Bi4O5I2 (P2_1/c, No. 14) | DD-r2SCANH with spin-orbit coupling | calculated energy band gap 3.13 eV [measured: Bi4O5I2 (monoclinic, P21): optical gap = 2.18 eV (previously reported value)]
BiTa3O9 (P2_1/m, No. 11) | HSE06 | calculated energy band gap 4.27 eV
ordered Ba0.8Sr0.2O (I4/m, No. 87) | HSE06 | calculated energy band gap 3.44 eV
Ba4GeP4 (P-43n, No. 218) | r2SCAN+rVV10 | calculated energy band gap 1.24 eV
ZnIn2SnP4 (I-42m, No. 121) | G0W0 with spin-orbit coupling | calculated energy band gap 1.51 eV
Rb2CdO2 (Pbcn, No. 60) | HSE06 | calculated energy band gap 2.75 eV
MgGa2S4 (P-3m1, No. 164) | HSE06 | calculated energy band gap 2.30 eV
CaLaCoNbO6 (Pc, No. 7) | r2SCAN+U | calculated energy band gap 3.04 eV
rock-salt NaCl (Fm-3m) | HSE06 | calculated energy band gap 6.46 eV [measured: band gap = 8.5 eV (rock-salt, approximate)]
SmFeCo (Imma, No. 74) | r2SCAN (remark: 4f levels left out) | calculated energy band gap 0.00 eV
Na2MnSnS4 (C2) | HSE06 | calculated energy band gap 2.47 eV [measured: NaSn0.5Mn0.5S2 (alloy, trigonal, R-3m): band gap = 0.7 eV]
Sc4C2As (Cmcm) | r2SCAN | calculated energy band gap 0.00 eV
LiZnBO3 (Cc, No. 9) | r2SCANh | calculated energy band gap 5.27 eV
SrMo2O4(PO4)2 (P2_1/c, No. 14) | HSE06 | calculated energy band gap 4.41 eV
Al2V4O9 (P-3c1, No. 165) | HSE06 | calculated energy band gap 2.34 eV
RbLiSe (P4/nmm, No. 129) | HSE06 | calculated energy band gap 3.38 eV